{"formula": "Sr2GeTe2Se2", "sg": "P21/m", "xc": "r2SCAN+rVV10", "formation enthalpy [eV/atom]": -1.3}
{"formula": "YBi24Ga7O48", "sg": "Cm", "xc": "r2SCANh", "formation enthalpy [eV/atom]": -1.4}
{"formula": "Gd2SbO2", "sg": "I4/mmm", "xc": "r2SCAN", "formation enthalpy [eV/atom]": -2.9}
{"formula": "Bi12SnO20", "sg": "I23", "xc": "HSE06", "formation enthalpy [eV/atom]": -1.1}
{"formula": "CaMg4Ga2", "sg": "Cmmm", "xc": "r2SCAN", "formation enthalpy [eV/atom]": -0.2}
{"formula": "K2HfF6", "sg": "C2/c", "xc": "r2SCAN+rVV10", "formation enthalpy [eV/atom]": -3.8}
{"formula": "Ga2GeSiSb2", "sg": "P3m1", "xc": "r2SCAN+rVV10", "formation enthalpy [eV/atom]": 0.0}
{"formula": "Sc5As3", "sg": "Pnma", "xc": "r2SCAN", "formation enthalpy [eV/atom]": -1.2}
{"formula": "LaMg10Pd2", "sg": "Fmmm", "xc": "r2SCAN", "formation enthalpy [eV/atom]": -0.3}
{"formula": "Gd3Pt", "sg": "Pnma", "xc": "r2SCAN", "formation enthalpy [eV/atom]": -0.7}
{"formula": "Mg3Ni2Si2", "sg": "Immm", "xc": "r2SCAN", "formation enthalpy [eV/atom]": -0.2}
{"formula": "KZr4Te8", "sg": "R-3m", "xc": "r2SCAN+rVV10", "formation enthalpy [eV/atom]": -1.1}
{"formula": "Sc4NiIr2", "sg": "R-3m", "xc": "r2SCAN", "formation enthalpy [eV/atom]": -0.8}
{"formula": "wurtz-stannite Ag2CdSiS4", "xc": "r2SCAN+rVV10", "formation enthalpy [eV/atom]": -0.6}
{"formula": "ZrPdSb", "sg": "F-43m", "xc": "r2SCAN", "formation enthalpy [eV/atom]": -0.7}
{"formula": "MgHgSn2(SO4)6", "sg": "R3", "xc": "r2SCANh", "formation enthalpy [eV/atom]": -1.5}